BiTeCl, sheet, -0.8% uniaxial strain along a shortest lattice vector; PBE+D3 (remark: doubtful); ionization energy 5.97 eV
HfSe₂, sheet, +1% biaxial strain in its plane; PBE+SOC; ionization energy 5.33 eV
CdSn₅O₆, sheet; HSE06@PBE (remark: doubtful); ionization energy 5.44 eV
MoS2, sheet; BLYP; ionization energy 5.62 eV
SnSb₂Te₄, sheet, +1.5% biaxial strain in its plane; HSE06@PBE; ionization energy 5.20 eV
MoTe₄Br, sheet; PBE; ionization energy 5.02 eV
ordered GaSe₀.₅S₀.₅, sheet; PBE+D3(BJ) (remark: doubtful); ionization energy 5.92 eV
Al₆TeSe₃S₂, sheet; PBEsol (remark: doubtful); ionization energy 5.92 eV